The etch step (*Si)GeH(OH)2 + HCl(g) → *SiH + GeHCl(OH)2(g) (HCl breaking the last Ge-Si back bond) on H-terminated Si(111) (one H per surface Si atom) (1.15 nm² cell) was studied in r²SCAN+rVV10, where its zero-point energy correction to the barrier relative to the adsorbed reactant equals -0.07 eV, its ZPE correction to E_TS (referenced to the separated reactants) equals -0.01 eV, its zero-point energy correction to the adsorption energy prior to reaction equals 0.06 eV and its zero-point energy correction to the reaction energy from separated reactants to separated products equals 0.04 eV.
The reaction C2H4(g) → C2H4* (addition to dangling bonds; one C atom bonds to the bare site) at a bare C atom on 4H-SiC (000-1) surface with the remaining sites H-covered (a neighbouring C bears H, 0.98 nm² cell) was studied in r²SCAN+rVV10, where its ZPE correction to the activation barrier, relative to the adsorbed state equals 0.00 eV, its zero-point correction to E_TS, with the separated reactants as the zero of energy equals 0.02 eV, its ZPE correction to the adsorption energy of the unreacted adsorbed state equals 0.03 eV and its change in zero-point energy from the separated reactants to the product equals 0.05 eV.
The reaction Cl* + H* → HCl(g) (recombinative desorption) at neighbouring atoms of two dimers in one row (Ge-Cl and Ge-H) on otherwise clean Si0.5Ge0.5(001)-(2×1) coherently strained to Si (−2.0% strain) (2.36 nm² cell) was studied in r²SCAN+rVV10 (remark: one random arrangement of the alloy; the saddle may be that of another motion), where its ZPE correction to the barrier equals -0.03 eV.
Within r²SCAN+rVV10, the reaction H2S(g) → SH* + H* (dissociative adsorption) at the two atoms of one dimer (bare Ge and bare Ge) on otherwise H-covered Ge(001)-2×1 (2.56 nm² cell) is found to have a ZPE correction to the activation barrier, relative to the adsorbed state of -0.09 eV, a zero-point correction to E_TS, with the separated reactants as the zero of energy of -0.02 eV, a ZPE correction to the adsorption energy of the unreacted adsorbed state of 0.07 eV and a change in zero-point energy from the separated reactants to the product of 0.05 eV.
Within r²SCAN+rVV10, the reaction O-HfCl3* + H2 → O-HfHCl2* + HCl (co-reactant's ligand exchange; following O-H* + HfCl4 → O-HfCl3* + HCl; the grafted Hf is bonded to one O and one OH of the surface) on α-cristobalite SiO2(101) with single silanols (one OH per surface Si) at 4.9 per nm² (1.63 nm² cell) is found to have a ZPE correction to the activation barrier, relative to the adsorbed state of 0.07 eV, a zero-point correction to E_TS, with the separated reactants as the zero of energy of 0.10 eV, a ZPE correction to the adsorption energy of the unreacted adsorbed state of 0.03 eV and a zero-point energy correction to the reaction energy from the separated reactants to the separated products of 0.06 eV.
The reaction O-H* + O-Sn(NMe2)3* → (O)2Sn(NMe2)2* + HNMe2 (later ligand exchange; following O-H* + Sn(NMe2)4 → O-Sn(NMe2)3* + HNMe2; the grafted Sn is bonded to one O and one OH of the surface) on hexagonal wurtzite ZnO(0001) surface hydroxylated with 5.6 bridge-bonded OH per nm² (1.08 nm² cell) was studied in r²SCAN+rVV10 (remark: the polar slab has an unscreened field), where its ZPE correction to the barrier equals -0.10 eV and its ΔE_ZPE of the reaction, with the products at infinite separation equals 0.04 eV.
The reaction N-Hf(NH2)2(NMe2)* + NH3 → N-Hf(NH2)3* + HNMe2 (co-reactant's ligand exchange; following N-H* + Hf(NMe2)4 → N-Hf(NMe2)3* + HNMe2 and then N-Hf(NMe2)3* + NH3 → N-Hf(NH2)(NMe2)2* + HNMe2 and then N-Hf(NH2)(NMe2)2* + NH3 → N-Hf(NH2)2(NMe2)* + HNMe2; the grafted Hf is bonded to one N, one NH and one NH2 of the surface) on β-Si3N4(0001) terminated with 6.0 NH2 and 6.0 NH groups per nm² (1.50 nm² cell) was studied in r²SCAN+rVV10, where its ZPE correction to the activation barrier, relative to the adsorbed state equals -0.16 eV, its zero-point correction to E_TS, with the separated reactants as the zero of energy equals -0.03 eV, its ZPE correction to the adsorption energy of the unreacted adsorbed state equals 0.12 eV and its zero-point energy correction to the reaction energy from the separated reactants to the separated products equals 0.07 eV.
Within r²SCAN+rVV10, the etch step *AlCl + *Cl → AlCl2(g) (the Al is an adatom, and takes Cl from the terrace) on Al(111) with 5.4×10¹⁴ Cl/cm² on its terrace (1.10 nm² cell) (remark: another form of the site takes a further ligand with no barrier; the saddle may be that of another motion) is found to have a ΔZPE of the barrier of 0.00 eV.